ordered Mg0.5Zn0.5Y (space group P4/mmm) | hybrid DFT (HSE06) | calculated band gap: 0.00 eV
AlCoSi (space group P21/m), at 6 gigapascals | DFT (LDA) (remark: without LO-TO splitting) | highest zone-center phonon: 491 cm-1
rock-salt SrSe (space group Fm-3m) | hybrid DFT (HSE06) | calculated band gap: 3.01 eV [measured: band gap 3.81 eV (NaCl type, single crystal, 2 K, indirect, X conduction band to Gamma valence band)]
V2O5 (space group P-1), at 3 gigapascals | DFT (r2SCAN) | change in volume: -7.784 %
LaSi5 (space group Immm) | PET-OMAD-S (machine-learned potential) | bulk modulus: 87 GPa
PtTiZr (space group I4mm) | PET-OMat-S (machine-learned potential) | elastic constant C44: 71.02 GPa | Poisson's ratio (Hill average): 0.343 | longitudinal speed of sound in a polycrystal: 4.539 km/s | transverse speed of sound in a polycrystal: 2.222 km/s | elastic Debye temperature: 283.0 K
Fe2Ge (space group P63/mmc) | DFT-PBEsol | lowest optical phonon at the zone centre (negative if imaginary): -126.8 cm⁻¹
InZnPtBa (space group R3m), ε_[0001] = +0.75%, uniaxial | DFT (r2SCAN) | volume: 26.8 Å³/atom
LuHg2AgSe2S2 (space group Cm) | HISS | calculated band gap: 1.18 eV
Co2NiAl3 (space group P4/mmm) | AM05 | volume: 11.4 Å³/atom
CuCeOSe (space group P4/nmm) | DFT-PBEsol (remark: without LO-TO splitting) | highest zone-center phonon: 445 cm-1
VW (space group Pm-3m) | DFT (r2SCAN) | density of states within about 0.4 eV of the Fermi level: 0.854 states/eV per atom
Li5YF8 (space group I-4m2) | HSE06+BSE | binding energy of the lowest direct exciton: 2.149 eV | energy of the lowest bright exciton: 8.197 eV | refractive index at 589 nm with excitons: 1.512
Al3P2N (space group P-4m2) | DFT (r2SCAN) | formation energy: -0.83 eV/atom
ordered AuMg0.5Zn0.5 (space group P4/mmm) | PBEsol+SOC (remark: doubtful) | mean Fermi velocity: 12.20 10⁵ m/s
PtSn3S6Se2 (space group P3m1) | r2SCAN0+SOC | calculated band gap: 1.76 eV
CsBeBr3 (space group Cmc21) | hybrid DFT (HSE06) | formation energy: -1.56 eV/atom
Ti3NbC2N2 (space group Cmmm) | DFT (r2SCAN) | formation energy: -1.40 eV/atom
LaSeCl (space group Pnma) | EV93 | mean electronic relative permittivity: 6.610 | long-wavelength refractive index (mean over directions): 2.571
YCsTe2 (space group P-3m1) | AM05 | volume: 39.0 Å³/atom
GaNi2Ta (space group Fm-3m) | PET-OMat-S (machine-learned potential) | lowest optical phonon at the zone centre (negative if imaginary): 134.2 cm⁻¹
Sn2Pb3MgSe6 (space group P3m1), +1.8% shear deformation between [11-20] and [1-100] | PET-OMAD-S (machine-learned potential) | energy relative to the unstrained cell: 0.669 meV/atom | shear stress: 0.444 GPa
In2Se5 (space group I4/m) | DFT (r2SCAN) | elastic Debye temperature: 195.1 K
ordered Cs1.5K0.5LiP (space group Pm) | DFT (r2SCAN) | lowest optical phonon at the zone centre (negative if imaginary): 38.02 cm⁻¹ | mean electronic relative permittivity: 5.471 | long-wavelength refractive index (mean over directions): 2.339